We ran r2SCAN on Mn$_3$FeC [Pm-3m] and found that its atomic volume is 12.2 A^3/atom.

When InGe$_3$N$_5$ [P2$_1$] is calculated with r2SCAN, the atomic volume is 12.9 A^3/atom.

We ran r2SCAN on Ti$_5$Ge [P-1] and found that its atomic volume is 16.9 A^3/atom.

When La$_2$Pd$_3$Ge [R-3m] is calculated with r2SCAN, the atomic volume is 20.0 A^3/atom.

We ran r2SCAN+rVV10 on KBiTc$_2$O$_6$ [Pmn2$_1$] and found that its atomic volume is 12.3 A^3/atom.

When MgCu$_2$Sb$_2$ [P-4m2] is calculated with r2SCAN+rVV10, the atomic volume is 21.6 A^3/atom.

When Mn3HTe2Br [P2221] is calculated with HSE06+D3, the atomic volume is 23.0 A^3/atom.

We ran r2SCAN+rVV10 on CuSnO$_3$ [P2$_1$] and found that its atomic volume is 11.2 A^3/atom.